DFT results

We ran r²SCAN+D3(BJ) on a (1 1 0)-oriented Ti$_{3}$CuZn$_{2}$ surface in P4/mmm (3.9 Å thick film) and found that its E$_{vac}$ − E$_{F}$ is 3.87 eV.